Calculated properties

When the aqueous conversion of [Mo(C2O4)(OH)2(H2O)2] (distorted octahedral, triplet, ligand bound by 2 carboxyl O) to [MoO(C2O4)(H2O)2] (square pyramidal, singlet, ligand bound by 2 carboxyl O) (balanced by liquid water; ligand, in any protonation state: oxalate) is calculated with PBE0-D3(BJ)/SMD//B3LYP-D4 with no outer waters (remark: not checked against measurements), the standard Gibbs free energy change at 25 °C is 16.0 kJ/mol.
When the aqueous conversion of [Zr(C3H4O3)(H2O)6]²⁺ (square antiprismatic, singlet, ligand bound by 1 alcohol O and 1 carboxyl O) to [Zr(C3H5O3)(OH)(H2O)5]²⁺ (dodecahedral, singlet, ligand bound by 1 alcohol OH and 1 carboxyl O, protonated at coordinated alcohol O) (balanced by liquid water; ligand, in any protonation state: L-lactate) is calculated with LC-ωPBE-D3(BJ)/SMD//B3LYP-D4 with no outer waters (remark: not checked against measurements), the standard Gibbs free energy change at 25 °C is 7.3 kJ/mol.
We ran ωB97M-V/SMD//B3LYP-D4 with no outer waters on the aqueous conversion of [Co(C7H4O3)(H2O)4] (octahedral, quartet, ligand bound by 1 carboxyl O and 1 phenolic O) to [Co(C7H4O3)(H2O)3] (trigonal bipyramidal, quartet, ligand bound by 1 carboxyl O and 1 phenolic O) (balanced by liquid water; ligand, in any protonation state: salicylate) (remark: not checked against measurements) and found that its standard Gibbs free energy change at 25 °C is 9.0 kJ/mol.
We ran LC-ωPBE-D3(BJ)/SMD//B3LYP-D4 with no outer waters on the aqueous conversion of [La(C6H5O7)(OH)(H2O)5]⁻ (square antiprismatic, singlet, ligand bound by 2 carboxyl O, protonated at alcohol O) to [La(C6H5O7)(OH)(H2O)3]⁻ (pentagonal bipyramidal, singlet, ligand bound by 1 alcohol OH and 2 carboxyl O, protonated at coordinated alcohol O) (balanced by liquid water; ligand, in any protonation state: citrate) (remark: not checked against measurements) and found that its standard Gibbs free energy change at 25 °C is -28.5 kJ/mol.